Computed values

When KVCl6 [C2/c] is calculated with r2SCAN, the mass density is 2.49 g cm⁻³, the formation energy with respect to competing phases is 18 meV/atom and the cohesive energy of the solid is 3.14 eV per atom.
We ran r2SCAN on Ni2Be3Si [P-3m1] and found that its mass density is 5.16 g cm⁻³, its cohesive energy of the solid is 4.57 eV per atom and its Fermi-level density of states is 0.235 per eV per atom.
When LiSr6Y2O9 [P-31m] is calculated with r2SCAN, the mass density is 5.05 g cm⁻³, the formation energy with respect to competing phases is 92 meV/atom, the cohesive energy of the solid is 5.54 eV per atom and the Fermi-level density of states is 0.15 per eV per atom.
We ran r2SCAN on Zn3Ta2Se3 [Pmc21] and found that its mass density is 7.73 g cm⁻³, its formation energy with respect to competing phases is 155 meV/atom, its cohesive energy of the solid is 3.97 eV per atom and its Fermi-level density of states is 0.27 per eV per atom.